the gas-phase ion-pair formation e⁻ + SeCl(NHMe) → Se(NHMe)⁺ + Cl⁻ + e⁻ was studied in CCSD(T)//ωB97X-D3(BJ) (remark: not checked against measurements), where its thermochemical threshold energy at 0 K equals 6.99 eV.

Within PBE0-D3(BJ)//ωB97X-D3(BJ), the gas-phase dissociative ionization e⁻ + ZrEtCl → ZrCl + C2H5⁺ + 2 e⁻ (remark: not checked against measurements; a ground state's spin is unsure) is found to have a thermochemical threshold energy at 0 K of 11.06 eV.

the gas-phase dissociative ionization e⁻ + AsCl2(NHMe) → AsCl(NHMe)⁺ + Cl + 2 e⁻ was studied in CCSD(T)//ωB97X-D3(BJ) (remark: not checked against measurements), where its thermochemical threshold energy at 0 K equals 10.32 eV.

the gas-phase dissociative ionization e⁻ + Zn(OH)(hfac) → Zn(hfac)⁺ + OH + 2 e⁻ (hfac: hexafluoroacetylacetonato) was studied in PBE0-D3(BJ)//ωB97X-D3(BJ) (remark: not checked against measurements), where its thermochemical threshold energy at 0 K equals 11.83 eV.

Within B2GP-PLYP-D3(BJ)//ωB97X-D3(BJ), the gas-phase ion-pair formation e⁻ + BCl(NEt2) → B(NEt2)⁺ + Cl⁻ + e⁻ (remark: not checked against measurements) is found to have a thermochemical threshold energy at 0 K of 8.15 eV.

Within ωB97M-V//ωB97X-D3(BJ), the gas-phase dissociative ionization e⁻ + RhCp(PMe3) → RhCp + PMe3⁺ + 2 e⁻ (remark: not checked against measurements; a ground state's spin is unsure) is found to have a thermochemical threshold energy at 0 K of 9.61 eV.

Within B2GP-PLYP-D3(BJ)//ωB97X-D3(BJ), the gas-phase ion-pair formation e⁻ + WO2Me2 → WO2Me⁻ + CH3⁺ + e⁻ (remark: not checked against measurements) is found to have a thermochemical threshold energy at 0 K of 11.48 eV.

Within ωB97M-V//ωB97X-D3(BJ), the gas-phase electron-impact dissociative ionization ZrOBr₂ + e⁻ → Br⁺ + ZrOBr + 2e⁻ (remark: not checked against measurements) is found to have a thermochemical threshold energy at 0 K of 16.10 eV.